Task: estimate the r2SCAN result for the 193Ir Mössbauer spectrum of orthorhombic intermetallic Hf6NbIr5 (Cmmm).
Answer: mean isomer shift against Ir metal 1.31 mm/s

Q: What does r2SCAN give for the 193Ir Mössbauer spectrum of orthorhombic intermetallic ScHf5Ir6 (Immm)?
A: The mean isomer shift against Ir metal is 1.07 mm/s.

Task: estimate the r2SCAN result for the 193Ir Mössbauer spectrum of rhombohedral Ca3Ir7B2 (calcium iridium boride) (R-3m).
Answer: mean isomer shift against Ir metal 0.76 mm/s

Q: What does r2SCAN give for the 193Ir Mössbauer spectrum of monoclinic intermetallic Nb2Co3Ir3 (Pm)?
A: The mean isomer shift against Ir metal is 1.26 mm/s.

Q: What does r2SCAN give for the 193Ir Mössbauer spectrum of tetragonal intermetallic La2RhIr3Ga4 (P-4m2)?
A: The mean isomer shift against Ir metal is 0.76 mm/s.

Task: estimate the r2SCAN result for the 193Ir Mössbauer spectrum of tetragonal Y2FeIr4Ge3 (yttrium iron iridium germanide) (P-4m2).
Answer: mean isomer shift against Ir metal 0.29 mm/s

Task: estimate the r2SCAN result for the 193Ir Mössbauer spectrum of tetragonal intermetallic Sm5Ir3 (P4/ncc).
Answer: mean isomer shift against Ir metal 2.43 mm/s

Q: What does r2SCAN give for the 193Ir Mössbauer spectrum of Sc5Ir6In (Immm)?
A: The mean isomer shift against Ir metal is 0.54 mm/s.

Q: What does r2SCAN give for the 193Ir Mössbauer spectrum of tetragonal intermetallic Sr2NiIr3Ga4 (P-4m2)?
A: The mean isomer shift against Ir metal is 0.86 mm/s.

Q: What does r2SCAN give for the 193Ir Mössbauer spectrum of tetragonal intermetallic Cr3MnIr12 (P4/mmm)?
A: The mean isomer shift against Ir metal is 0.62 mm/s.

Task: estimate the r2SCAN result for the 193Ir Mössbauer spectrum of orthorhombic ScIr2Si4 (scandium iridium silicide) (Pnma).
Answer: mean isomer shift against Ir metal 0.92 mm/s

Q: What does r2SCAN give for the 193Ir Mössbauer spectrum of monoclinic intermetallic Rh4Ir5Pt (C2/m)?
A: The mean isomer shift against Ir metal is 0.30 mm/s.